crystal; space group; case; theory; remark; result
Mg3Zn2O5; I4/mmm, no. 139; -; PBEsol; -; calculated lowest direct band-gap energy E_dir 3.101 eV
ZrPdNiGa; F-43m, no. 216; -; SevenNet-0 (machine-learned potential); without LO-TO splitting; top zone-centre optical mode 165 cm⁻¹
Al5N2As3; Cm; -; AM05; doubtful: it includes the strain energy of another functional's geometry; E_f -0.55 eV/atom
Mg3ZnO4; Imm2, no. 44; -; PET-MAD-S 1.6+D3(BJ) (machine-learned potential); -; atomic volume 10.9 Å³/atom
MgY3O; Pmmm, no. 47; -; r²SCAN; -; "density of states within about 0.2 eV of the Fermi energy 0.740 states/eV per atom; unscreened plasma energy averaged over polarisation directions 3.454 eV; product of resistivity and electron mean free path, averaged over directions 16.46 10⁻¹⁶ Ω m²"
NbTiPtSe6; P3m1, no. 156; -; rVV10; -; bulk modulus K 42 GPa
TeAsCl; P3m1, no. 156; -; rVV10; -; E_f -0.44 eV/atom
ThSiSe; I4/mmm, no. 139; -; HISS; -; density of states within about 0.4 eV of the Fermi energy 0.106 states/eV per atom
HfTaCu; P4/nmm, no. 129; -; HSE06; -; "C33 223.0 GPa; C44 70.92 GPa; Poisson's ratio ν_H in the Hill approximation 0.308; longitudinal sound velocity v_l (polycrystalline) 4.127 km/s; polycrystalline transverse sound velocity 2.173 km/s; Θ_D (elastic) 279.0 K"
PtTeO4; I-4, no. 82; -; MACE-MPA-0 (machine-learned potential); -; atomic volume 16.3 Å³/atom
CuBiS2; Pnma; at 3 GPa; r²SCAN; without LO-TO splitting; top zone-centre optical mode 343 cm⁻¹
SrAg2PbCl6; R-3, no. 148; uniaxially strained by -0.75% along [1-100]; r²SCAN; -; lowest zone-centre optic mode frequency (negative when imaginary) 37.51 cm⁻¹